DFT results

AgZnInTe3 in C2221, (310) surface by r2SCAN+rVV10 => ionization potential 5.33 eV
MgGa₂GeN₄ in I4̄2m, (102)-oriented surface by r2SCAN+rVV10 => ionization potential 5.30 eV
stannite-type Cu₂HgSnTe₄, (001)-oriented surface by r2SCAN+rVV10 => ionization potential 4.80 eV
InRe₄C₁₄O₁₄I₃ in P1̄, (010)-oriented surface by r2SCAN+rVV10 => ionization potential 6.11 eV
Cd7ZnIn16Br32 in C2/m, (10-1) surface by r2SCAN => ionization potential 5.60 eV
scandium indium sulfide (ScInS₃) in Cmc2₁, (010)-oriented surface by r2SCAN+rVV10 => ionization potential 6.74 eV
t-Te, (101̄0)-oriented surface by r2SCAN+rVV10 => ionization potential 4.94 eV; vs experiment: Te (P3121): ionisation energy 4.9 eV (photoemission threshold)
Ga₃SiCN₃ in P3m1, (112̄0)-oriented surface by r2SCAN => ionization potential 5.41 eV